rev-vdW-DF2 gives the (001) surface plane of orthorhombic AgMgBa (Pnma) (9.0 Å film) (remark: doubtful) a DOS within ~0.2 eV of E_F of 0.737 states/eV per atom. LDA predicts that the (110) surface plane of tetragonal BiRuSc₂ (P4/mmm) (6.9 Å film) (remark: doubtful) has a DOS within ~0.2 eV of E_F of 0.775 states/eV per atom. PBEsol gives the (001) surface plane of tetragonal PdTa₂ (P4/nmm) (9.3 Å film) a DOS within ~0.2 eV of E_F of 1.197 states/eV per atom. HSE12 gives rhombohedral Bi₂SnHg (R3̄m) a DOS within ~0.2 eV of E_F of 0.480 states/eV per atom and an average electron speed at the Fermi level of 11.66 10⁵ m/s. LDA gives the (101̄0) surface plane of hexagonal Al₃AuY₃Si₂ (P6̄2m) (17.9 Å film) a DOS within ~0.2 eV of E_F of 0.451 states/eV per atom. HSE12 predicts that rhombohedral PdRh₂Ru (R3̄m) has a DOS within ~0.2 eV of E_F of 0.668 states/eV per atom and an average electron speed at the Fermi level of 7.321 10⁵ m/s. mBEEF predicts that the (110) surface plane of tetragonal BiSn₂Ga (I4̄2d) (6.8 Å film) has a DOS within ~0.2 eV of E_F of 0.226 states/eV per atom. PBEsol predicts that the (110) surface of Zr2Ru3PdSi3 (Amm2) (5.3 Å film) has a DOS within ~0.2 eV of E_F of 0.638 states/eV per atom. r2SCAN predicts that the (101̄0) surface plane of hexagonal FeVSb (P6₃/mmc) (11.3 Å film) has a DOS within ~0.2 eV of E_F of 0.838 states/eV per atom, a spin polarisation near the Fermi level of -0.92 % and a maximum local spin moment of 3.175 μB. PBEsol gives the (101̄0) surface plane of hexagonal Ga₃FeMg₂ (P6₃/mmc) (4.5 Å film) a DOS within ~0.2 eV of E_F of 0.637 states/eV per atom and a maximum local spin moment of 1.954 μB. r2SCAN+SOC predicts that the (010) surface plane of monoclinic NbMo₂TiC₄ (C2/m) (4.6 Å film) has a DOS within ~0.2 eV of E_F of 0.458 states/eV per atom. r2SCAN gives the (110) surface plane of tetragonal Sc₃Y₄ (I4/mmm) (12.1 Å film) a DOS within ~0.2 eV of E_F of 1.984 states/eV per atom. PBEsol predicts that a (100) surface slab of CoCeGeH (about 10 Å thick, with La for the outermost Ce) has a DOS within ~0.2 eV of E_F of 0.691 states/eV per atom. PBEsol predicts that the (112̄0) surface plane of rhombohedral Ni₃Co (R3̄m) (7.3 Å film) has a DOS within ~0.2 eV of E_F of 1.434 states/eV per atom, a spin polarisation near the Fermi level of -75.26 % and a maximum local spin moment of 1.944 μB. optB86b-vdW gives the (110) surface plane of cubic InAgLaMg (F4̄3m) (10.3 Å film) (remark: doubtful) a DOS within ~0.2 eV of E_F of 0.692 states/eV per atom. PBEsol predicts that the (112̄0) surface plane of hexagonal NiCo (P6̄m2) (4.9 Å film) has a DOS within ~0.2 eV of E_F of 1.417 states/eV per atom, a spin polarisation near the Fermi level of -78.05 % and a maximum local spin moment of 1.971 μB.